DFT results

Within HISS, monoclinic RbLiZnO2 (100) (C2/m) (14.3 Å film) is found to have an electron affinity (EA) of 0.81 eV.

Within hybrid DFT (HSE06), monoclinic Na5GaGe2 (100) (P21/m) (11.1 Å film) is found to have an electron affinity (EA) of 2.47 eV.

The (11-20) surface of CdCo2F6 (P-31m) (10.3 Å film) was studied in DFT (PBEsol), where its electron affinity (EA) equals 5.21 eV.

A free-standing 2D crystal of rhombohedral HfZrSnS6 (R3) (3 layers) was studied in TASK, where its electron affinity (EA) equals 5.56 eV.

monoclinic CdZn2O3 (010) (Cc) (5.0 Å film) was studied in r2SCAN+D4, where its electron affinity (EA) equals 4.18 eV.

Within r2SCAN+rVV10, orthorhombic PbZrF6 (110) (Cmme) (6.2 Å film) is found to have an electron affinity (EA) of 2.83 eV.

The (101) surface of Lu2MoO6 (I-42m) (7.7 Å film) was studied in DFT (PBEsol), where its electron affinity (EA) equals 3.27 eV.

tetragonal CsRb4Br5 (110) (I4/mmm) (10.4 Å film) was studied in DFT (r2SCAN), where its electron affinity (EA) equals 1.10 eV.

Within SCAN+rVV10, monoclinic CsAsH2 (010) (Cm) (5.9 Å film) is found to have an electron affinity (EA) of 1.26 eV.

A sheet of W3Mo2S6Se4 (Cm) (1 layer) was studied in r2SCAN+D3(BJ), where its electron affinity (EA) equals 3.97 eV.

Within BEEF-vdW, Ti substituting for Sb in a sheet of SbBO3 (1 in 6) (remark: doubtful) is found to have an electron affinity (EA) of 3.02 eV.

The (010) surface of Rb2Cd2OSe2 (C2/m) (6.4 Å film) was studied in HISS, where its electron affinity (EA) equals 2.51 eV.

monoclinic CsCaMnCl6 (100) (C2) (3.5 Å film) was studied in hybrid DFT (HSE06), where its electron affinity (EA) equals 5.47 eV.

The (010) surface of Cd2HgTe3 (Cc) (13.8 Å film) was studied in DFT (r2SCAN), where its electron affinity (EA) equals 4.20 eV.

laurionite-type HPbOI (010) (6.3 Å film) was studied in DFT (PBEsol), where its electron affinity (EA) equals 2.64 eV.

Within DFT (r2SCAN), rhombohedral Cd2HgO3 (11-20) (R-3m) (5.1 Å film) is found to have an electron affinity (EA) of 4.45 eV.

monoclinic RbBr2Cl (010) (Cm) (10.2 Å film) was studied in DFT (LDA), where its electron affinity (EA) equals 4.61 eV.

Measurements on SnS2 (P-3m1) find an electron affinity of 4.16 eV (single crystal, 300 K, slight surface contamination, possible band bending, XPS and IPES). A free-standing 2D crystal of rhombohedral SnS2 (R-3m) (3 layers) was studied in r2SCAN+rVV10, where its electron affinity (EA) equals 5.23 eV.

tetragonal ZnIn2SnSb4 (100) (I-42m) (9.6 Å film) was studied in DFT (PBEsol), where its electron affinity (EA) equals 4.46 eV.

The (100) surface of BaNb2O6 (Pbam) (6.1 Å film) was studied in hybrid DFT (HSE06), where its electron affinity (EA) equals 2.78 eV.

A (110) slab of ZrTiO4 (about 7 Å thick ({100} on the underlying tetragonal axes), with S for the outermost O) was studied in DFT (r2SCAN), where its electron affinity (EA) equals 5.89 eV.

A free-standing 2D crystal of monoclinic HfPt2S3Se3 (Cm) (2 layers) was studied in r2SCAN+D3(BJ) (remark: doubtful), where its electron affinity (EA) equals 5.08 eV.

Within hybrid DFT (HSE06), rhombohedral Hg2Zn3SeTe4 (11-20) (R3m) (8.7 Å film) is found to have an electron affinity (EA) of 3.85 eV.

Within hybrid DFT (HSE06), the (100) surface of B5As3Sb2 (C2) (7.8 Å film) is found to have an electron affinity (EA) of 4.84 eV.